Simulation summary

TlScCdF6 (thallium scandium cadmium fluoride) (P312, no. 149) by DFT-PBEsol => formation energy per atom -2.85 eV atom⁻¹
Ni3Si2 (nickel silicide) (R-3m, no. 166) by DFT (r2SCAN) => formation energy per atom -0.46 eV atom⁻¹ [experiment: Ni3Si2 (Cmc21): formation enthalpy = -232.3 kJ/mol (298 K)]
Ga6BAs7 (R3m, no. 160) by PET-MAD-S 1.6 (machine-learned potential) => formation energy per atom -0.31 eV atom⁻¹
intermetallic Sr2Pd (Fm-3m, no. 225) by TM => formation energy per atom -0.25 eV atom⁻¹